Calculated properties

VTaC2 in #174, at 5 GPa by PBEsol -> a 4.947 angstrom, c-axis length 5.815 angstrom, crystal density 10.35 g/cm^3, mean nearest-neighbor separation 2.047 angstrom, d_min(V–first shell) 2.001 angstrom, d_max from V to its first coordination shell 2.077 angstrom